RhRuBaP$_2$ [I$\bar{4}$m2], neutral B at an interstitial site (B$_\text{i}$), 25-site supercell, all Δμ = 0 relative to the elemental phases
functional: r2SCAN+SOC
remark: doubtful: it includes the strain energy of another functional's geometry
E$_{form}$: 1.12 eV